Simulation summary

DFT-HSE06 run on CsNdS2 (R-3m), holes finished: S (900 K, doping 1e+18 cm⁻³) = 782 μV K⁻¹, S (900 K, doping 1e+19 cm⁻³) = 584 μV K⁻¹, S (900 K, doping 1e+20 cm⁻³) = 388 μV K⁻¹, S (900 K, doping 1e+21 cm⁻³) = 207 μV K⁻¹
r2SCAN and r2SCAN+rVV10 run on monoclinic K₃SiTe₃ (#12) finished: ε_inf = 4.56, ε0 − ε∞ = 3.32, refractive index = 2.13, birefringence Δn = 0.089, reflectance in the transparent region below the gap = 0.131, clamped-ion polarisability = 33.2 Å³ per formula unit